Simulation summary

Ca<sub>2</sub>LaPO<sub>6</sub> in No. 14
functional: DFT-r2SCAN
average volume per atom: 12 A^3/atom

MgTcF<sub>6</sub> in No. 148
functional: PET-MAD-S 1.6 (machine-learned potential)
average volume per atom: 13 A^3/atom

NaLuTe<sub>2</sub> in No. 187
functional: DFT-r2SCAN
average volume per atom: 31 A^3/atom

Rb<sub>2</sub>SrCdAs<sub>2</sub> in No. 115
functional: DFT-PBEsol
average volume per atom: 33 A^3/atom